DFT results

crystal; space group; method; computed band gap with spin-orbit coupling [eV]; density [g/cm³]; energy above competing phases [meV/atom]
Ga15BN16; P3m1, #156; r2SCANh; 3.21; 6.10; 72